Calculated properties

At the PET-MAD-S 1.6 (machine-learned potential) level, the (11-20) Bi1 P1 Ti2 surface (space group P63/mmc) (3.6 Å film) shows a surface formation energy of 1.11 J m⁻².
At the r²SCAN level, a neutral Ge vacancy (site 2 of 3) in Ca2Pt3AuGe4 (space group P-4m2) (30-atom cell) shows an average displacement of first-nearest-neighbor atoms away from the defect site of 0.060 Å and a maximum atomic displacement in the host lattice of 0.170 Å.
According to mBEEF, the (100) ordered Ba0.5Sr0.5Al surface (space group Cmcm) (9.0 Å film) has a N(E) within ~0.2 eV of EF of 1.074 states/eV per atom.
According to r²SCAN, the (110) As1 Mn1 Ru2 surface (space group Fm-3m) (4.2 Å film) (remark: doubtful) has a surface formation energy of 1.58 J m⁻².
According to TASK, Ga3 In2 P3 S3 (space group Pmm2) has a reciprocal of the direction-averaged inverse hole effective mass of 1.178 mₑ.
At the optB86b-vdW level, a neutral O vacancy (next to 1 Ge, 1 Hf and 1 Si) in Ge1 Hf2 O8 Si1 (space group Cmmm) (24-atom cell) shows a theoretical largest energy gap near the Fermi level of 1.864 eV and a theoretical energy gap between occupied and unoccupied states of 1.864 eV.
At the r²SCAN level, the (10-10) Pd5 Sn1 surface (space group R32) (5.5 Å film) shows a workfunction of 4.80 eV.
At the PBEsol level, neutral interstitial H in Ge1 Si3 Sr2 Zn4 (space group P-4m2) (30-atom cell) shows a N(E) within ~0.4 eV of EF of 0.195 states/eV per atom.
At the SevenNet-0 (machine-learned potential) level, the (11-20) Mg1 Pb1 Se3 Sn1 surface (space group P3m1) (8.3 Å film) shows a surface formation energy of 0.19 J m⁻².
At the SG4 level, Pb7 S5 Se2 (space group P-1) shows a theoretical band gap Eg of 0.28 eV.
According to SevenNet-0 (machine-learned potential), Ag1 S2 Y1 (space group P2/m) (remark: without LO-TO splitting) has a maximum zone-center phonon frequency (no LO-TO splitting) of 296 cm⁻¹.
According to r²SCAN, neutral antisite Ge on the Mn sublattice in Cl4 Ge1 Mn1 (space group C2/m) (36-atom cell) has a theoretical largest energy gap near the Fermi level of 2.809 eV and a theoretical energy gap between occupied and unoccupied states of 2.809 eV.